{"compound": "La5YN5", "space_group": "C2/m", "method": "DFT (r2SCAN)", "mean Bader basin volume (La) [Å³]": 22.9, "mean Bader basin volume (Y) [Å³]": 14.4, "mean Bader basin volume (N) [Å³]": 16.7}